First-principles data

[DFT (r2SCAN)] amorphous InGaZnO4, O atom (of a hydroxyl; neighbours Ga at 2.09 Å (which has 5 O), In at 2.11 Å (5 O), Zn at 2.23 Å (5 O); H at 0.991 Å; 0.99 Å from the defect) at interstitial H (charge +1; as a hydroxyl; nearest metals In at 2.5 Å, Ga at 2.6 Å, Ga at 2.7 Å, Zn at 2.7 Å and In at 3.0 Å) (remark: not checked against measurements; a learned potential made the glass; without the cell's charged background, about 0.2 eV higher per unit of positive charge; with the core hole its sign may differ): initial-state oxygen 1s core-electron binding energy minus its mean value in the film without defects = 0.90 eV, O 1s BE shift (initial state only, same atom, defective minus pristine) = 1.56 eV